Computed values

Within hybrid DFT (HSE06), a complex of scandium replacing hafnium and tantalum replacing hafnium (Sc_Hf–Ta_Hf) in monoclinic HfO2 (P21/c, No. 14) is found to have a binding energy (positive if they attract) (Sc_Hf(0) + Ta_Hf(+1) → Sc_Hf–Ta_Hf(+1)) of 0.09 eV, a binding energy (positive if they attract) (Sc_Hf(-1) + Ta_Hf(+1) → Sc_Hf–Ta_Hf(0)) of 0.28 eV, a binding energy (positive if they attract) (Sc_Hf(-1) + Ta_Hf(0) → Sc_Hf–Ta_Hf(-1)) of 0.05 eV and a binding energy (positive if they attract) (Sc_Hf(-1) + Ta_Hf(-1) → Sc_Hf–Ta_Hf(-2)) of -0.16 eV.